Simulation summary

Within r2SCAN+rVV10, BuOH adsorbed on α-cristobalite SiO2(101) with 2.4 OSiMe3 and 2.4 OH per nm² (coverage 0.61 per nm², intact) (remark: one of several forms of this termination) is found to have a deformation energy of the surface of 0.17 eV, an adsorbate preparation energy of 0.03 eV, an interaction energy of the deformed adsorbate and surface of -1.10 eV and a dispersion component of the adsorption energy from the nonlocal correlation functional of -0.41 eV.
Within r2SCAN+rVV10, PhSH adsorbed on bare Co(0001) (molecular adsorption, coverage 1.19 nm⁻²) (remark: at best metastable, as a reacted form is lower in r2SCAN+rVV10) is found to have a deformation energy of the surface of 0.25 eV, an adsorbate preparation energy of 0.98 eV, an interaction energy of the deformed adsorbate and surface of -3.43 eV and a dispersion component of the adsorption energy from the nonlocal correlation functional of -0.86 eV.
H2O adsorbed on β-Si3N4(0001) with 6.0 F and 6.0 NH per nm² (coverage 0.67 per nm², intact) was studied in r2SCAN+rVV10, where its deformation energy of the surface equals 0.05 eV, its adsorbate preparation energy equals 0.01 eV, its interaction energy of the deformed adsorbate and surface equals -0.50 eV, its dispersion component of the adsorption energy from the nonlocal correlation functional equals -0.11 eV, its change in zero-point vibrational energy on adsorption equals 0.07 eV and its highest harmonic ν̃ of the adsorbate equals 3885 cm-1.
SiCl4 adsorbed on hydroxylated monoclinic HfO2(001), with 7.6 bridging OH per nm² (coverage 0.95 per nm², intact) was studied in r2SCAN+rVV10, where its deformation energy of the surface equals 1.55 eV, its adsorbate preparation energy equals 3.09 eV, its interaction energy of the deformed adsorbate and surface equals -6.34 eV, its dispersion component of the adsorption energy from the nonlocal correlation functional equals -0.58 eV, its change in zero-point vibrational energy on adsorption equals 0.03 eV and its highest harmonic ν̃ of the adsorbate equals 887 cm-1.
atomic H adsorbed on bare Ir(111) (coverage 0.98 per nm²) was studied in r2SCAN+rVV10, where its deformation energy of the surface equals 0.05 eV, its interaction energy of the deformed adsorbate and surface equals -2.92 eV, its dispersion component of the adsorption energy from the nonlocal correlation functional equals -0.04 eV, its change in zero-point vibrational energy on adsorption equals 0.18 eV and its highest harmonic ν̃ of the adsorbate equals 2192 cm-1.
Within r2SCAN+rVV10, CF2 on the fully Si–OH terminated 4H-SiC(0001) surface (molecular adsorption, coverage 1.02 nm⁻²) (remark: an idealized termination; at best metastable, as a reacted form is lower in r2SCAN+rVV10) is found to have a deformation energy of the surface of 0.15 eV, an adsorbate preparation energy of 0.00 eV, an interaction energy of the deformed adsorbate and surface of -0.51 eV, a dispersion component of the adsorption energy from the nonlocal correlation functional of -0.15 eV, a change in zero-point vibrational energy on adsorption of 0.05 eV and a highest harmonic ν̃ of the adsorbate of 1234 cm-1.
Within r2SCAN+rVV10, Et2S adsorbed on bare Cu(111) (molecular adsorption, coverage 1.14 nm⁻²) is found to have a deformation energy of the surface of 0.09 eV, an adsorbate preparation energy of 0.05 eV, an interaction energy of the deformed adsorbate and surface of -1.41 eV and a dispersion component of the adsorption energy from the nonlocal correlation functional of -0.50 eV.
SiMe3(OEt) adsorbed on TiN(111), with a full layer of O in the places of the next N, and H on one O in three (molecular adsorption, coverage 1.08 nm⁻²) was studied in r2SCAN+rVV10 (remark: an idealized termination), where its deformation energy of the surface equals 0.04 eV, its adsorbate preparation energy equals 0.05 eV, its interaction energy of the deformed adsorbate and surface equals -1.08 eV and its dispersion component of the adsorption energy from the nonlocal correlation functional equals -0.49 eV.